Computed values

AlPO4 (framework type CHA) with Mg and a charge-balancing H⁺
functional: PBE-D4
binding of NH3: 170 kJ/mol
binding of H2O: 102 kJ/mol
binding of PH3: 73.7 kJ/mol
largest sphere that passes: 3.4 Å

protonated Cd-containing AlAsO4 with the ATS framework
functional: the DFT code (rVV10)
binding of NH3: 115 kJ/mol
binding of H2O: 78.4 kJ/mol
binding of PH3: 64.6 kJ/mol
largest sphere that passes: 5.9 Å

CAN-type BPO4 with Si and a proton
functional: the DFT code (rVV10)
binding of NH3: 129 kJ/mol
binding of H2O: 69.0 kJ/mol
binding of PH3: 67.5 kJ/mol
largest sphere that passes: 4.1 Å